* BaScAuTe3 (P21/m), (010) surface, 13.0 Å film: LDA electron affinity χ 3.93 eV
* AgBGeO4 (I-4, #82), (100) slab, 4.9-Å-thick slab: HLE17 electron affinity χ 3.83 eV